First-principles data

crystal & space group & system & theory & remark & maximum power factor per unit relaxation time (PF/τ) at room temperature [×10¹⁰ W/(m K² s)] & maximum power factor per unit relaxation time (PF/τ) at 600 K [×10¹⁰ W/(m K² s)] & maximum power factor per unit relaxation time (PF/τ) at 900 K [×10¹⁰ W/(m K² s)] \\
\hline
PbO2 & C2/m & electrons & r2SCAN with spin–orbit coupling & The undoped crystal's own electrons and holes change the coefficient by 10 μV/K or more up to 10¹⁸ per cm³ at 300 K, up to 10¹⁹ at 600 K and up to 10¹⁹ at 900 K, and the second set's often at heavier doping and lower temperature too. Those values hang on the gap, and on giving electrons and holes the same relaxation time. r2SCAN usually makes a gap too narrow. HSE06 gives these bands a gap of 0.77 eV & 1.9 & 4.7 & 8.1 \\
Fe(C₄H₄N₈)(SCN)₂·2H₂O & P1̄, #2 & hole transport & r2SCAN with spin–orbit coupling & The undoped crystal's own electrons and holes change the coefficient by 10 μV/K or more up to 10¹⁹ per cm³ at 600 K and up to 10²⁰ at 900 K, and the second set's often at heavier doping and lower temperature too. Those values, of which some even have their sign reversed, hang on the gap, and on giving electrons and holes the same relaxation time. r2SCAN usually makes a gap too narrow. HSE06 gives these bands a gap of 1.83 eV; The holes are so heavy that they may hop rather than move in bands, which the calculation assumes & 8.2 & 6.1 & 5.0 \\
K₃AuGe₄ & Pmmn, #59 & hole transport & HSE06 with spin–orbit coupling & - & 18 & 52 & 92 \\
AgAsSe₂ & R3̄m, #166 & hole transport & r2SCAN with spin–orbit coupling & The undoped crystal's own electrons and holes change the coefficient by 10 μV/K or more up to 10¹⁹ per cm³ at 300 K, up to 10²⁰ at 600 K and up to 10²⁰ at 900 K, and the second set's often at heavier doping and lower temperature too. Those values, of which some even have their sign reversed, hang on the gap, and on giving electrons and holes the same relaxation time. r2SCAN usually makes a gap too narrow. HSE06 gives these bands a gap of 0.36 eV & 64 & 150 & 200 \\